monoclinic Hf0.5Zr0.5O2 of space group P21/c doped with Al at a 12.5% cation-site fraction and F at a 6.25% anion-site fraction, fully relaxed, single Hf14Zr14Al4O60F4 SQS | DFT-LDA (remark: not checked against measurements) | calculated band gap (counting any defect levels): 3.8 eV
CH3CHNCH3 on Ru/Si-terminated RuSi(110) (CsCl prototype) | optB88-vdW//rev-vdW-DF2 (remark: the same calculation in rev-vdW-DF2 missed its lab check) | adsorption energy (negative if bound): -1.12 eV | formation energy (against CH4(g), NH3(g) and H2(g)): 2.29 eV